With HSE06 hybrid DFT, we obtain for a substitutional Mo dopant in diamond (carbon) (charge -1, spin 1/2, about D2d symmetry, nucleus: C with 4 C at 1.52 to 1.54 Å, 5.06 Å from the atom with the most spin, mean of 4 alike) an isotropic ¹³C hyperfine coupling a of 2.69 MHz, an axial ¹³C hyperfine coupling b (A∥ = a + 2b) of 0.15 MHz and a net spin on the atom (in its Voronoi cell) of 0.001 electrons.

With r2SCAN on HSE06 geometries, we obtain for a defect pair of C incorporated on the O sublattice and Zn incorporated on the Ga sublattice in β-gallium sesquioxide [C2/m, #12] (charge 0, spin 1/2, on the Ga site with 4 O at a mean 1.84 Å and the O site with 3 Ga at a mean 1.87 Å, about C1 symmetry, nucleus: C with 1 O at 1.46 Å, 2 Ga at 1.99 to 2.00 Å and 1 Zn at 2.15 Å, part of the defect and with the most spin) (remark: in a test radical the isotropic part was over 25% off the all-electron value) an isotropic ¹³C hyperfine coupling a of 145 MHz and an axial ¹³C hyperfine coupling b (A∥ = a + 2b) of 66.7 MHz.

Calculations on vanadium (V, which isn't a vacancy) on Si's site next to interstitial F in 4H-SiC [P63mc] (4H polytype, charge +1, spin 1/2, on the quasi-cubic site of Si, about C1 symmetry, nucleus: C with 3 Si at 1.85 to 1.87 Å and 1 V at 1.96 Å, 1.96 Å from the atom with the most spin) with HSE06 hybrid DFT yield an isotropic ¹³C hyperfine coupling a of -14.3 MHz, an axial ¹³C hyperfine coupling b (A∥ = a + 2b) of 2.21 MHz, a net spin on the atom (in its Voronoi cell) of -0.012 electrons, a net s spin on the atom (in its PAW sphere) of -0.002 electrons and a net p spin on the atom (in its PAW sphere) of -0.014 electrons.

Calculations on C on N's site next to Hf on Al's site in wurtzite AlN [P63mc] (charge +1, spin 1/2, about C3v symmetry, nucleus: C with 3 Al at 1.97 Å and 1 Hf at 2.09 Å, part of the defect and with the most spin) with PBEsol on HSE06 geometries yield an isotropic ¹³C hyperfine coupling a of 54.3 MHz, an axial ¹³C hyperfine coupling b (A∥ = a + 2b) of 50.5 MHz and a net spin on the atom (in its Voronoi cell) of 0.561 electrons.

Calculations on a defect pair of C incorporated on the N sublattice and a N antisite on the O site in disilicon dinitride oxide [Cmc2<sub>1</sub>, #36] (charge +1, spin 1/2, about C1 symmetry, nucleus: C with 1 N at 1.48 Å and 3 Si at 1.83 to 2.02 Å, part of the defect, 1.48 Å from the atom with the most spin) with PBEsol on HSE06 geometries yield an isotropic ¹³C hyperfine coupling a of 6.53 MHz, an axial ¹³C hyperfine coupling b (A∥ = a + 2b) of 25.4 MHz and a net spin on the atom (in its Voronoi cell) of 0.261 electrons.

Calculations on a defect pair of a substitutional Bi dopant and a substitutional C dopant in germanium (at the measured lattice, charge 0, spin 1/2, about C3v symmetry, nucleus: C with 3 Ge at 2.03 to 2.04 Å and 1 Bi at 2.56 Å, part of the defect and with the most spin) with r2SCAN on HSE06 geometries (remark: in a test radical the isotropic part was over 25% off the all-electron value) yield an isotropic ¹³C hyperfine coupling a of 201 MHz and an axial ¹³C hyperfine coupling b (A∥ = a + 2b) of 31.2 MHz.

Calculations on C on B's site next to a vacancy of N in h-BN [P63/mmc] (at the measured lattice, charge +1, spin 1/2, about C2v symmetry, nucleus: C with 2 N at 1.32 Å, part of the defect and with the most spin) with r2SCAN on HSE06 geometries (remark: in a test radical the isotropic part was over 25% off the all-electron value) yield an isotropic ¹³C hyperfine coupling a of 633 MHz and an axial ¹³C hyperfine coupling b (A∥ = a + 2b) of 55.3 MHz.